DFT results

- clean Cu(111), Mo(CO)6 adsorbed, supercell area of 0.88 nm²: r2SCAN+rVV10 minimum interatomic distance between C of the adsorbed molecule and Cu of the substrate surface 1.96 Å, minimum interatomic distance between Mo of the adsorbed molecule and Cu of the substrate surface 2.84 Å, maximum fractional increase in the molecule's Mo-C bond length upon adsorption 9 %, q_Bader of the adsorbed molecule -0.49 e